{"compound": "HfWSi", "system": "thin film exposing the (100) face, about 10 Å thick, with Zr for the outermost Hf", "method": "r2SCAN", "average DOS within approximately ±0.2 eV of the Fermi level [states/eV per atom]": 0.581}
{"compound": "2H delafossite cuprous aluminate", "system": "(10-10) surface plane, 12.3 Å film", "method": "PBEsol", "γ_surf [J/m2]": 1.08}